First-principles data

[DFT-PBE] Zn2STe (R3m), +1.6% biaxial strain parallel to (0001): hole effective mass mh* harmonically averaged over directions = 0.214 mₑ
[DFT (r2SCAN)] InAl2Sb3 (P1), [001] axis strained uniaxially by +3%: hole effective mass mh* harmonically averaged over directions = 0.141 mₑ, E(ε) − E(0) = 6.810 meV per atom, axial stress under uniaxial loading (tensile positive) = 2.293 GPa